Computed values

| crystal | symmetry | system | functional | remark | phonon heat conductivity at a temperature of 200 K [W/mK] | phonon heat conductivity at a temperature of 400 K [W/mK] | phonon heat conductivity at a temperature of 600 K [W/mK] |
|---|---|---|---|---|---|---|---|
| ZnInGaO₄ | R3m, #160 | gadolinium at the indium position, 1 × 10²⁰ neutral defects per cm³, ordered configuration, averaged over crystal directions | HSE06 (partly with r²SCAN force constants) + T-matrix and Boltzmann transport | the same calculation in r2SCAN missed its lab check; the real, disordered material conducts heat much less well | 37.1 | 15.9 | 10.2 |
| monoclinic ZrO2 | P21/c | Si on Zr's site, neutral, Si relaxed off the site, 1e20 defects/cm³, averaged over directions | r²SCAN + T-matrix and Boltzmann transport | this method missed its lab check; the host's anharmonic force constants fit less well than usual | 12.1 | 6.77 | 4.93 |
| wurtzite GaN | P63mc | W on Ga's site, charge +1, 2 unpaired electrons, no free-carrier scattering, 1e20 defects/cm³, averaged over directions | PBEsol (partly with r²SCAN force constants) + T-matrix and Boltzmann transport | the same calculation in r2SCAN missed its lab check on dopants that give free carriers; the defect's scattering is probably a little low; leaves out scattering by the defect's spin or reorientation; from a small supercell, whose images affect the defect strongly | 118 | 71.6 | 53.2 |
| InN | - | molybdenum at the indium position, q = +3, defect density 1×10²⁰ cm⁻³, without phonon-carrier scattering, orientational average | r²SCAN + T-matrix and Boltzmann transport | this method missed its lab check on dopants that give free carriers; the defect's scattering is probably a little low; the change in the bonds probably reaches beyond the atoms calculated | 75.8 | 41.3 | 29.2 |
| ZnSe | - | hydrogen at the selenium position, 1×10²⁰ cm⁻³ defects in the +1 charge state, H displaced from the lattice site on relaxation, without phonon–carrier scattering | PBEsol (partly with r²SCAN force constants) + T-matrix and Boltzmann transport | the same calculation in r2SCAN missed its lab check on dopants that give free carriers; the defect's scattering is probably a little low | 12.4 | 7.39 | 5.23 |
| GaAs | - | gold at the gallium position, neutral defect with 2 unpaired electrons, concentration 1 × 10²⁰ cm⁻³ | PBEsol (partly with r²SCAN force constants) + T-matrix and Boltzmann transport | the same calculation in r2SCAN missed its lab check; leaves out scattering by the defect's spin or reorientation; rough, as its electronic state depends on the k-points | 21.1 | 12.6 | 9.06 |
| AlSb | - | iron interstitial defect, neutral defect with 2 unpaired electrons, concentration 1 × 10²⁰ cm⁻³ | r²SCAN + T-matrix and Boltzmann transport | this method missed its lab check; leaves out scattering by the defect's spin or reorientation | 47.3 | 26.5 | 18.1 |
| alpha-Ga₂O₃ | R-3c, #167 | arsenic at the oxygen position, charge state +5, off-site As (interstitial–vacancy-like), free-carrier scattering neglected, defect concentration 1×10²⁰ cm⁻³, directionally averaged | r²SCAN + T-matrix and Boltzmann transport | this method missed its lab check on dopants that give free carriers; the defect's scattering is probably a little low; rough, as a distortion around the defect is nearly unstable | 11.7 | 7.35 | 5.52 |
| 4H-SiC | - | gallium at the carbon position, polytype 4H, hexagonal C lattice position, uncharged, 1 unpaired e⁻, defects at 1E20/cm³, mean over directions | r²SCAN + T-matrix and Boltzmann transport | this method missed its lab check; leaves out scattering by the defect's spin or reorientation; rough, as its electronic state depends on the k-points | 198 | 101 | 72.5 |
| β-Si3N4 | P63/m | interstitial C, charge -2, no free-carrier scattering, 1e20 defects/cm³, averaged over directions | HSE06 (partly with r²SCAN force constants) + T-matrix and Boltzmann transport | the same calculation in r2SCAN missed its lab check on dopants that give free carriers; the defect's scattering is probably a little low; this method makes the pure crystal's conductivity far too high | 120 | 69.3 | 50.4 |
| zincblende BN | - | carbon interstitial defect, 1 × 10²⁰ cm⁻³ defects in the -1 charge state, 1 unpaired electron each, excluding scattering by free carriers | HSE06 (partly with r²SCAN force constants) + T-matrix and Boltzmann transport | the same calculation in r2SCAN missed its lab check on dopants that give free carriers; the defect's scattering is probably a little low; leaves out scattering by the defect's spin or reorientation; from a small supercell, whose images affect the defect strongly | 771 | 341 | 279 |
| zinc-blende GaSb | F-43m | vacancy on Ga's site, charge -3, no free-carrier scattering, 1e20 defects/cm³ | PBEsol (partly with r²SCAN force constants) + T-matrix and Boltzmann transport | the same calculation in r2SCAN missed its lab check on dopants that give free carriers; the defect's scattering is probably a little low; from a small supercell, whose images affect the defect strongly; the host's gap nearly or wholly closes in this functional; a lower structure may have been missed; this charge state may not be the stable one | 14.1 | 8.82 | 6.45 |
| alpha-Al₂O₃ | R-3c, #167 | nitrogen interstitial defect, q = +3, defect density 1×10²⁰ cm⁻³, without phonon-carrier scattering, orientational average | HSE06 (partly with r²SCAN force constants) + T-matrix and Boltzmann transport | the same calculation in r2SCAN missed its lab check on dopants that give free carriers; the defect's scattering is probably a little low | 43.7 | 20.1 | 13.9 |
| GaP | - | carbon interstitial defect, 1 × 10²⁰ cm⁻³ defects in the +1 charge state, 1 unpaired electron each, excluding scattering by free carriers | r²SCAN + T-matrix and Boltzmann transport | this method missed its lab check on dopants that give free carriers; the defect's scattering is probably a little low; leaves out scattering by the defect's spin or reorientation | 51.5 | 28.6 | 20.6 |
| ZnO | - | barium at the zinc position, direction-averaged, at a neutral defect density of 1e20 cm^-3 | HSE06 (partly with r²SCAN force constants) + T-matrix and Boltzmann transport | the same calculation in r2SCAN missed its lab check; may not be converged in the phonon mesh | 39.6 | 21.7 | 14.8 |
| Si | - | substitutional strontium, q = +1, S = 1/2, Sr relaxed off-site, no electron-phonon scattering, defect density 1e20 cm⁻³ | PBEsol (partly with r²SCAN force constants) + T-matrix and Boltzmann transport | the same calculation in r2SCAN missed its lab check on dopants that give free carriers; leaves out scattering by the defect's spin or reorientation; rough, as its spin state depends on the k-points; rough, as an atom is too loosely held to be harmonic; rough, as it relaxed to another structure than r2SCAN's; that move may be an artifact of one k-point; sensitive to a small gap between the defect's levels | 33.6 | 23.7 | 18.8 |